According to HSE06, GeSiTe3 (P-3) has a theoretical E_gap of 1.58 eV.
According to HSE06, ZnBeSi2N4 (I-4) has a theoretical E_gap of 4.79 eV.
According to HSE06, CsGdS₂ (#194) has a theoretical E_gap of 3.12 eV.
At the DD-r²SCANH with spin-orbit coupling level, BiV₃O₉ (#20) shows a theoretical E_gap of 4.59 eV.
At the HSE06 level, K₂Se₅ (#63) shows a theoretical E_gap of 1.15 eV.
At the r²SCANh level, Ti9SiO20 (I-4) shows a theoretical E_gap of 3.44 eV.
According to HSE06, Cu2ZnSiTeSe3 (Cm) has a theoretical E_gap of 1.34 eV.
According to HSE06, LiCdGa₃As₄ (#215) has a theoretical E_gap of 0.70 eV.